Simulation summary

formula	space group	case	method	remark	result
rhombohedral Zr₂PdAl₃	R3̄m, no. 166	substitutional Nb on the Zr site, 1/8 substitution	DFT (r2SCAN)	-	N(E) within ~0.4 eV of E_F 0.785 states/eV per atom
Fe5Pt2Pd2Ni	P4mm	(110) surface, 7.5 Å film	DFT-PBEsol	-	surface energy 2.4 J/m^2
orthorhombic Ca₃TaN₃	Cmcm, no. 63	-	DD-r2SCANH+SOC	-	calculated maximum gap around the Fermi energy 1.419 eV; calculated E_gap (HOMO-LUMO) 1.419 eV
hexagonal NbCo(101̄0) surface	P6₃/mmc, no. 194	8.6 Å thick film	DFT-PBEsol	-	surface energy 2.9 J/m^2
RuCo2GeSi2	P4mm	-	DFT (r2SCAN)	doubtful; without LO-TO splitting	highest Γ-point phonon frequency 430 cm-1
monoclinic Sb₂SSeI₂	Pm, no. 6	2D slab, 3-layer	TASK	-	m_e* 0.37 m_0
orthorhombic Sr₃SiCl₂	Immm, no. 71	-	DFT-PBEsol	-	volume 30 Å³ per atom
InSe	-	2D slab	DFT (r2SCAN)	-	unit-cell edge length a 4.036 Å; average nearest-neighbor distance 2.651 Å; height difference Δz between the highest and lowest atoms 5.327 Å; mean interatomic distance between selenium and its 3 nearest neighbouring atoms 2.652 Å